First-principles data

- Cd2Hg3Te5 in #160: PET-MAD-S 1.6+D3(BJ) (machine-learned potential) atomic volume 34.7 Å^3/atom
- YBi3O4Se2 in Amm2: MACE-MPA-0 (machine-learned potential) atomic volume 19.0 Å^3/atom
- HfZrPtTeS5 in #8: rVV10 atomic volume 23.6 Å^3/atom
- NaLaSe2 in #166: MS2 atomic volume 28.2 Å^3/atom
- Mo6AlSi in #200: HSE03 atomic volume 14.6 Å^3/atom
- Mg5ZnO6 in #123: PET-MAD-S 1.6 (machine-learned potential) atomic volume 9.4 Å^3/atom
- MoNb2Si2 in P4/mbm: DFT-PBEsol atomic volume 15.1 Å^3/atom
- CaZr2Ag2 in #139: HISS atomic volume 24.7 Å^3/atom
- GaAlSb2 in R3m: DFT-r2SCAN atomic volume 29.2 Å^3/atom
- BeZnTe2 in #122: DFT-HSE06 atomic volume 25.4 Å^3/atom
- HfNbC2 in #187: HISS atomic volume 13.7 Å^3/atom
- Sc2SSe2 in #71: DFT (LDA) atomic volume 21.5 Å^3/atom